First-principles data

| crystal | symmetry | system | functional | calculated E$_{g}$ [eV] |
|---|---|---|---|---|
| TiNbO4 | - | (100) film, about 13 Å thick ({110} on the underlying tetragonal axes), with Se for the outermost O | PBEsol | 0.00 |
| In$_{2}$GaAlN$_{4}$(11$\bar{2}$0) surface | P3m1, No. 156 | 8.4 Å thick layer | HSE06@PBE | 1.65 |